DFT results

a mean-field microkinetic model on rev-vdW-DF2 (worse than guessing on published processes) predicts that the IrCp(CO)2/O2/H2 thermal ALD process for Ir on Ir(211) (doses: 10 Pa for 2 s then 100 Pa for 10 s then 100 Pa for 10 s, with 5 s purges) (remark: this model missed its lab check; every site acts as a step edge in the model; the precursor already loosens a ligand as it lands; the model has no sink for the precursor's carbon, so any that stays limits growth; the precursor may go on decomposing, so the real window may end far lower; the film may be impure; by-products leave only because the model's crowding weakens their binding; the window has gaps) has a lower limit of the ALD temperature window (scanned from 50 to 400 °C) of 100 °C.
a mean-field microkinetic model on r2SCAN+rVV10//rev-vdW-DF2 (worse than guessing on published processes) predicts that ruthenium deposition on Ru(10-15) via successive (η6-PhEt)Ru(η4-butadiene) and H2O thermal ALD half-cycles (doses: 10 Pa for 2 s then 100 Pa for 10 s, with 5 s purges, PhEt: ethylbenzene) (remark: this model missed its lab check; every site acts as a step edge in the model; the precursor already loosens a ligand as it lands; the model has no sink for the precursor's carbon, so any that stays limits growth) has a lower limit of the ALD temperature window (scanned from 50 to 400 °C) of 250 °C.
a mean-field microkinetic model on optB88-vdW//rev-vdW-DF2 (worse than guessing on published processes) predicts that the MoCl4/SiH4 thermal ALD process for Mo on Mo(321) (doses: 10 Pa for 2 s then 100 Pa for 10 s, with 5 s purges) (remark: this model missed its lab check; every site acts as a step edge in the model; some by-products' volatility is assumed) has a lower limit of the ALD temperature window (scanned from 50 to 400 °C) of 250 °C and a maximum ALD window temperature in a 50–400 °C scan of 400 °C.
a mean-field microkinetic model on RPBE//rev-vdW-DF2 (worse than guessing on published processes) gives Rh growth on Rh(111) by thermal ALD, half-cycle A: Rh(acac)(CO)2, half-cycle B: H2O2 (doses: 10 Pa for 2 s then 100 Pa for 10 s, with 5 s purges, acac: acetylacetonate) (remark: this model missed its lab check; the model has no sink for the precursor's carbon, so any that stays limits growth; saturation is unsure, as dense layers rebuild the surface) a lower limit of the ALD temperature window (scanned from 50 to 400 °C) of 275 °C.
a mean-field microkinetic model on r2SCAN+rVV10//rev-vdW-DF2 (worse than guessing on published processes) predicts that thermal ALD of CoSi2 on Si-terminated CoSi2(111) from CoCl2, then SiH4, then H2 (doses: 10 Pa for 2 s then 100 Pa for 10 s then 100 Pa for 10 s, with 5 s purges) (remark: this model missed its lab check; growth from the precursor alone may be false; some by-products' volatility is assumed; saturation is unsure, as dense layers rebuild the surface; a dose's limit may be the assumed depth at some temperatures; near this end, may be a numerical spike) has a lower limit of the ALD temperature window (scanned from 50 to 400 °C) of 100 °C.